Computed values

compound, functional, work of separation [J/m^2], shortest interatomic distance across the interface [Å], ΔΦ (Li relative to VP) [eV]
Li(100) (Im-3m) on a VP(10-10) (P63/mmc) substrate, r²SCAN+rVV10, 1.89, 2.40, -1.85